Simulation summary

| Compound | Space group | System | Method | Median mean free path of heat-carrying phonons [nm] | κ-weighted median phonon speed [km/s] | Median heat-carrier lifetime [ps] |
|---|---|---|---|---|---|---|
| niobium(III) oxide (Nb2O3) | #148 | T = 600 K | DFT (r2SCAN) | 44 | 3.6 | 11 |
| SrMgGe | Pnma | at 600 K | DFT (r2SCAN) | 11 | 2.6 | 4.4 |
| VCdO3 | #62 | T = 600 K | r2SCAN+U | 8.3 | 2.3 | 3.5 |
| SnIn3O6 | #148 | T = 600 K | DFT (r2SCAN) | 23 | 2.7 | 6.1 |